DFT results

WC run on CoAsS (P2/m) (remark: doubtful: it includes the strain energy of another functional's geometry) finished: E − E(Pca21) = 118.0 meV per atom